compound  symmetry  system  functional  remark  result  experiment
Sn2HfGeN4  Cm  [010] axis strained by +3%, remaining dimensions unchanged  DFT (PBEsol)  -  lowest zone-centre optic mode frequency (negative when imaginary) 74.24 cm⁻¹; average high-frequency dielectric constant 9.570; static refractive index n(0) averaged over directions 3.094  -
CaB2HfO6  R-3c  -  r2SCAN+D3(BJ)  -  average high-frequency dielectric constant 3.180; static refractive index n(0) averaged over directions 1.783; optical birefringence (extraordinary minus ordinary) -0.121  -
BeCdO2  P-4m2  -  PBEsol+D3(BJ)-ATM  doubtful  εs 12  -
GaB2Sb3  P3m1  -  hybrid DFT (HSE06)  doubtful  calculated band gap Eg 0.3 eV  -
Mg4GeTe3S2  Cm  -  EV93  -  harmonic average of the effective mass of holes over crystal directions 0.153 m0  -
Rh3PtAl4  Pmmm  at 3 GPa  PBEsol+DMFT  -  highest long-lived on-site d-electron moment in the paramagnetic (PM) phase 0.041 μB; maximum instantaneous local moment of a d shell 1.112 μB; quasiparticle mass renormalization 1.052  -
TiTaWAg  P4mm  on the lattice of TiTaWRu  vdW-DF2  -  basal-plane resistivity scaling figure of merit (ρ0λ) 9.405 10⁻¹⁶ Ω m²; c-axis resistivity–mean free path product 7.916 10⁻¹⁶ Ω m²  -
SrF2 (strontium fluoride)  P-62m  at the lattice parameters of BaF2  WC  -  calculated band gap Eg 5.8 eV  -
Y3GeS2  P-3m1  -  r2SCAN+D3(BJ)-ATM+SOC  -  calculated band gap Eg 0.0 eV  -
Sc2SeS2  Pm  -  DFT (PBEsol)  -  calculated band gap Eg 0.9 eV  -
Ba2SrNSb  P4/mmm  -  AM05  -  K0 42 GPa  -
Ca3V2O8  C2/m  -  DFT (LDA)  -  cell volume per atom 12 Å³ per atom  -
BeCd4SSe4  R3m  -  DFT (PBEsol)  -  formation energy from the elements -0.6 eV per atom  -
La2PtAl3  R-3m  at 2 GPa  HSEsol  -  density of states within about 0.2 eV of the Fermi energy 0.424 states/eV per atom  -
TaNb5AsP5  Imm2  -  DFT (r2SCAN)  -  formation energy from the elements -1.0 eV per atom  -
Cs2Sr2SbAs  P4mm  -  DFT (PBEsol)  -  cell volume per atom 43 Å³ per atom  -
LaLu2Cu  P4mm  -  SevenNet-l3i5 (machine-learned potential)  without LO-TO splitting  highest optical phonon frequency at Γ 119 cm⁻¹  -
V10InGa  C2/m  +2% equibiaxial strain in (100)  optB86b-vdW  -  calculated band gap Eg 0.0 eV  -
RuPd2NiGe2  P-4m2  -  hybrid DFT (HSE06)  -  density of states within about 0.2 eV of the Fermi energy 0.471 states/eV per atom  -
LiSbTe2  P4mm  -  BEEF-vdW  doubtful: the gap is so narrow that the bands may be inverted  effective mass of electrons 0.08 m0  -
SrPdAs  I41md  -  PBEsol+DMFT  -  calculated band gap Eg 0.0 eV  -
Al3B2As5  Imm2  -  BEEF-vdW  -  cell volume per atom 20 Å³ per atom  -
LaHfNbO6  P-31c  +1% biaxial strain in (0001), no Poisson relaxation  DFT (PBEsol)  -  εs 34  -
MoAu6Al  P4/mmm  -  rev-vdW-DF2  not the ground state; doubtful: the run may have ended in a false, metastable or unconverged electronic or spin state  density of states within about 0.2 eV of the Fermi energy 0.913 states/eV per atom; largest local magnetic moment (spin contribution) 0.000 μB  -
InB4PSb4  I-4  -  PET-MAD-S 1.6 (machine-learned potential)  -  K0 91 GPa  -
BaZnOS (barium zinc oxysulfide)  P3m1  -  DFT (LDA)  -  calculated band gap Eg 2.2 eV  BaZnOS (orthorhombic): band gap 3.9 eV
Rh3Ag2Sb  P-3m1  -  DFT (r2SCAN)  without LO-TO splitting  highest optical phonon frequency at Γ 210 cm⁻¹  -
NbVP  P-62m  -  PBEsol+SOC  -  density of states within about 0.2 eV of the Fermi energy 0.519 states/eV per atom  -
NbAl2Mn3  P4/mmm  at the lattice parameters of HfAl2Mn3  LDA (VWN)  doubtful: the result may owe much to the strain of another method's geometry  largest local magnetic moment (spin contribution) 2.703 μB  -
MoSi2-type Au2Al  I4/mmm  +3% equibiaxial strain in (110)  PET-OMAD-S (machine-learned potential)  -  lowest zone-centre optic mode frequency (negative when imaginary) 59.32 cm⁻¹  -
Hf2MoSiC4  P3m1  uniaxial strain ∥ [1-100]: +2.25%  PET-OMAD-S (machine-learned potential)  -  strain energy Es 3.152 meV atom⁻¹; tension-positive uniaxial stress 3.383 GPa  -
Mg2CdTeSe2  Cc  -  DFT (LDA)  -  cell volume per atom 28 Å³ per atom  -